Ag3PS4(010)/Cd2GeAs4(100) stack / r2SCAN+rVV10 with HSE06 band edges / valence band offset (Ag3PS4 relative to Cd2GeAs4) -0.75 eV / conduction band offset (Ag3PS4 relative to Cd2GeAs4) 0.81 eV
P4mm PbTiO3(100) on P4/nmm Bi2OS2(001) / r2SCAN+rVV10 with HSE06 band edges / valence band offset (PbTiO3 relative to Bi2OS2) -0.95 eV / conduction band offset (PbTiO3 relative to Bi2OS2) 1.23 eV
LaOCl(001)/CaAgP(10-10) stack / r2SCAN+rVV10 with HSE06 band edges / valence band offset (LaOCl relative to CaAgP) -4.52 eV / conduction band offset (LaOCl relative to CaAgP) 0.94 eV
RbLaS2(0001)/SiO2(101) [I-42d] stack / r2SCAN+rVV10 with HSE06 band edges / valence band offset (RbLaS2 relative to SiO2) 6.54 eV / conduction band offset (RbLaS2 relative to SiO2) 2.14 eV
cubic C(110)/Rb2SnCl6(110) stack / r2SCAN+rVV10 with HSE06 band edges / valence band offset (C relative to Rb2SnCl6) 1.64 eV / conduction band offset (C relative to Rb2SnCl6) 3.17 eV
BiCuS2(001)/Sr2NI(10-14) stack / r2SCAN+rVV10 with HSE06 band edges (remark: this method missed its lab check) / valence band offset (BiCuS2 relative to Sr2NI) 0.00 eV
Fm-3m ZrO2(111) on 6H SiC(0001)B / r2SCAN+rVV10 with HSE06 band edges / valence band offset (ZrO2 relative to SiC) -4.00 eV / conduction band offset (ZrO2 relative to SiC) -1.92 eV
Ba4As2O(101)/Sr3P2O8(0001) stack / r2SCAN+rVV10 with HSE06 band edges / valence band offset (Ba4As2O relative to Sr3P2O8) 3.64 eV / conduction band offset (Ba4As2O relative to Sr3P2O8) -2.76 eV